DFT results

Formula	Symmetry	Case	Method	Result
Mg2RhAl3	R-3m	-	r2SCAN	electronic density of states near the Fermi level (within about 0.2 eV) 0.305 states/eV per atom
YPd2Ge2	I4/mmm	-	HSE06	electronic density of states near the Fermi level (within about 0.2 eV) 0.370 states/eV per atom
PtAl5	P-3m1	on the lattice of NiAl5	rev-vdW-DF2	electronic density of states near the Fermi level (within about 0.2 eV) 0.362 states/eV per atom
CuAuSn	R-3m	-	WC	electronic density of states near the Fermi level (within about 0.2 eV) 0.343 states/eV per atom
TaRu3	I4/mmm	using the TaAl3 cell parameters	LDA	electronic density of states near the Fermi level (within about 0.2 eV) 1.256 states/eV per atom; ⟨v_F⟩ 3.634 10⁵ m/s
Sc2InAuSe4	P2/m	-	r2SCAN	electronic density of states near the Fermi level (within about 0.2 eV) 0.074 states/eV per atom
MnIr2Al3	P4/mmm	-2.4% biaxial strain in the (110) plane	r2SCAN	electronic density of states near the Fermi level (within about 0.2 eV) 0.290 states/eV per atom; spin polarisation near the Fermi level 2.84 %; maximum local spin moment 2.816 μB
Ag4Au5Zn	P2/m	+1% [100] uniaxial strain	HSE03+SOC	electronic density of states near the Fermi level (within about 0.2 eV) 0.256 states/eV per atom
1T-NbS2	-	-1% [0001] uniaxial strain	LDA	electronic density of states near the Fermi level (within about 0.2 eV) 0.617 states/eV per atom; ⟨v_F⟩ 4.400 10⁵ m/s
Ir4ZnGa3	R-3m	-	HSE03	electronic density of states near the Fermi level (within about 0.2 eV) 0.123 states/eV per atom
Ag9Cu	P4/m	(100) plane strained biaxially by +3%, remaining dimensions unchanged	PBEsol	electronic density of states near the Fermi level (within about 0.2 eV) 0.274 states/eV per atom; energy difference ΔE with respect to the unstrained lattice 20.53 meV/atom; average in-plane stress (tensile positive) 6.412 GPa
YSc2SnC	P4/mmm	-	HSE06	electronic density of states near the Fermi level (within about 0.2 eV) 0.414 states/eV per atom; VRH shear modulus G 81.58 GPa; polycrystalline Young's modulus (Hill) 192.7 GPa; elastic tensor component C11 221.5 GPa; elastic tensor component C12 53.94 GPa; elastic tensor component C13 34.88 GPa
HfWSeTe3	Pm	-	HSE06	electronic density of states near the Fermi level (within about 0.2 eV) 0.449 states/eV per atom
Sc2Te	P-3m1	-	vdW-DF3-opt1	electronic density of states near the Fermi level (within about 0.2 eV) 1.117 states/eV per atom
FeRu3	Pmm2	-	HSE03	electronic density of states near the Fermi level (within about 0.2 eV) 0.666 states/eV per atom; ⟨v_F⟩ 6.243 10⁵ m/s
Nb3ZrBi2P2	P3m1	-	AM05	electronic density of states near the Fermi level (within about 0.2 eV) 0.572 states/eV per atom